1. ordered KGa0.5Al0.5Sn2 (P21), temperature: 900, bands: hse06, carriers: electrons, doping: 19: phonons at Γ and the response to a field (r2SCAN) static dielectric constant used in AMSET 20.6, effective polar-mode energy E_po 9 meV
2. V2O5 (vanadium pentoxide) (C2/m): phonons at Γ and the response to a field (r2SCAN+rVV10) static dielectric constant used in AMSET 17.5, effective polar-mode energy E_po 94 meV
3. O1-nickel dioxide: phonons at Γ and the response to a field (r2SCAN+U+rVV10) static dielectric constant used in AMSET 12.8, effective polar-mode energy E_po 86 meV
4. CuGaCl4 (P-42c), temperature: 300, bands: hse06, carriers: electrons, doping: 19: phonons at Γ and the response to a field (r2SCAN+U+rVV10) static dielectric constant used in AMSET 4.8, effective polar-mode energy E_po 22 meV